First-principles data

- Ge3 Ni2 O8 in C2/m: r2SCAN+U effective mass of electrons 0.41 m_e
- Cs2 S2 Se1 Sn1 in C2/m: r2SCAN+rVV10 effective mass of electrons 0.54 m_e
- As1 Br1 Po1 in P3m1: r2SCAN+rVV10 effective mass of electrons 0.16 m_e
- C5H4N2O5Pb in P21/c: r2SCAN+rVV10 effective mass of electrons 4.50 m_e
- Mn2 S6 Sn1 in C2/m: r2SCAN+rVV10 effective mass of electrons 1.70 m_e
- Pa2 Pb3 Se8 in C2/m: r2SCAN+rVV10 effective mass of electrons 4.70 m_e
- Al2 F2 O8 P2 Sr1 in P212121: r²SCAN effective mass of electrons 0.64 m_e
- Br6 K1 Ta1 in F-43m: r2SCAN+rVV10 effective mass of electrons 1.40 m_e
- Ba1 O4 Ru1 in P21/c: r²SCAN effective mass of electrons 18.00 m_e
- Be1 Li4 N2 in R-3m: r²SCAN effective mass of electrons 0.62 m_e
- Cl1 Se1 Sm1 in Pmmn: r2SCAN+rVV10 effective mass of electrons 0.83 m_e
- K2 Nd1 S4 Sm1 in P2/m: r2SCAN+rVV10 effective mass of electrons 0.58 m_e
- K2NaInP2 in Ibam: r2SCAN+rVV10 effective mass of electrons 0.21 m_e
- C6H9BBr3P in P21/c: r2SCAN+rVV10 effective mass of electrons 4.90 m_e
- Cl3 Rb1 S1 in P-1: r2SCAN+rVV10 effective mass of electrons 3.20 m_e
- gamma-KNO3: r²SCAN effective mass of electrons 2.90 m_e
- F3 H2 P1 in Cmc21: r2SCAN+rVV10 effective mass of electrons 1.70 m_e
- I6 Sn1 Th1 in P-31c: r2SCAN+rVV10 effective mass of electrons 0.89 m_e
- ordered Sn0.5Ge0.5Te in R-3m: r2SCAN+rVV10 effective mass of electrons 0.13 m_e
- Hf1 K3 Np3 S8 in R-3m: r2SCAN+rVV10 effective mass of electrons 0.41 m_e
- BiMnCrO6 in P42nm: r2SCAN+U effective mass of electrons 0.59 m_e
- YAB (YAl3(BO3)4) in R32: r²SCAN effective mass of electrons 4.00 m_e
- ZnFe(O2)F5 in Imma: r2SCAN+U effective mass of electrons 31.00 m_e
- Br4 Cs1 Na2 Rb1 in P2/m: r2SCAN+rVV10 effective mass of electrons 0.37 m_e